DFT results

CO2* → CO* + O* on Rh(111) precovered with 9.9 O/nm², A = 1.01 nm² by rev-vdW-DF2 (remark: this method missed its lab check on clean surfaces' barriers; the layer rearranges into a higher form than its reference, and a lower one may exist; the search may have missed a lower arrangement of the layer) → activation barrier relative to the adsorbed reactant 2.29 eV, reverse Ea relative to isolated adsorbed products 0.91 eV, saddle-point energy with respect to the gaseous reactant 2.08 eV, change in transition-state energy from the clean surface, with both energies relative to the gas 1.77 eV
SiI* dissociation to I* and Si* on the Mo(110) surface by rev-vdW-DF2 (remark: this method missed its lab check; the saddle is mainly another motion than the bond's breaking) → activation barrier relative to the adsorbed reactant 0.13 eV
decomposition of chemisorbed or physisorbed Ti(NH2)I4 to surface-bound Ti(NH2)I3 and I on N/Ti-terminated TiN(100) by r2SCAN+rVV10//rev-vdW-DF2 (remark: the same calculation in rev-vdW-DF2 missed its lab check) → activation barrier relative to the adsorbed reactant 0.29 eV
reaction Ru(hfac)2* → Ru(CF3C(O)CC(CF3)O)(hfac)* + H* on Ru(0001), hfac: hexafluoroacetylacetonate by rev-vdW-DF2 (remark: this method missed its lab check) → activation barrier relative to the adsorbed reactant 1.32 eV
scission of surface-bound CH2CH into surface-bound CH2 and CH on Ir(211) by rev-vdW-DF2 (remark: this method missed its lab check) → activation barrier relative to the adsorbed reactant 1.23 eV
the reaction SiBrI3* → SiI3* + Br* on Si-terminated TaSi2(10-12) by optB88-vdW//rev-vdW-DF2 (remark: the same calculation in rev-vdW-DF2 missed its lab check; further bonds break past the saddle) → activation barrier relative to the adsorbed reactant 0.10 eV, saddle-point energy with respect to the gaseous reactant -0.72 eV
the reaction CNH* → CN* + H* on Mo/N-terminated β-Mo2N(001) by rev-vdW-DF2 (remark: this method missed its lab check; the program warned about an electronic state) → activation barrier relative to the adsorbed reactant 0.84 eV
detachment of CH3 from surface-bound Cu(CH3), with both CH3 and Cu staying adsorbed, on Cu(111) by RPBE//rev-vdW-DF2 → activation barrier relative to the adsorbed reactant 0.71 eV
elementary step *CHCHCHCHC → *CCHCHCHC + *H on the Ni/Si-terminated (010) facet of NiSi in the cell setting with b < a < c by RPBE//rev-vdW-DF2 (remark: the surface itself rearranges) → activation barrier relative to the adsorbed reactant 1.23 eV
SiClCH3(ads) → CH3(ads) + SiCl(ads) on Si-terminated t-MoSi2(112) by r2SCAN+rVV10//rev-vdW-DF2 (remark: the same calculation in rev-vdW-DF2 missed its lab check) → activation barrier relative to the adsorbed reactant 1.30 eV
SiH2Cl(ads) → SiHCl(ads) + H(ads) on Ni-terminated δ-Ni2Si(100) (axes b < a < c) by rev-vdW-DF2 (remark: this method missed its lab check) → activation barrier relative to the adsorbed reactant 0.30 eV
Al(N(CH3)2)2(acac)* dissociation into Al(N(CH3)2)2* and acac* on Al/Ni-terminated NiAl(110), acac: acetylacetonate by optB88-vdW//rev-vdW-DF2 (remark: the same calculation in rev-vdW-DF2 missed its lab check; the saddle has no imaginary mode on a rigid slab; the barrier may be too low, as DFT didn't follow the whole path; the saddle is mainly another motion than the bond's breaking) → activation barrier relative to the adsorbed reactant 1.20 eV, saddle-point energy with respect to the gaseous reactant -1.02 eV
fragmentation of adsorbed SiCl2OH into SiCl2 and OH adspecies on Si-terminated Mo3Si(110) by RPBE//rev-vdW-DF2 → activation barrier relative to the adsorbed reactant 0.66 eV
NH* → H* + N* on Hf/N-terminated HfN(100) by r2SCAN+rVV10//rev-vdW-DF2 (remark: the same calculation in rev-vdW-DF2 missed its lab check; the program warned about an electronic state) → activation barrier relative to the adsorbed reactant 2.12 eV
the reaction NbH3Cp2* → NbH2Cp2* + H* on Si-terminated NbSi2(10-12) by RPBE//rev-vdW-DF2 (remark: the surface itself rearranges) → activation barrier relative to the adsorbed reactant 0.78 eV, saddle-point energy with respect to the gaseous reactant 0.62 eV